With r²SCAN, we obtain for Ba2GeSn5 in Amm2, #38 (remark: doubtful: it includes the strain energy of another functional's geometry) a mixing energy relative to BaSn3 and BaGe3 in the P63/mmc structure of 20.35 meV per atom.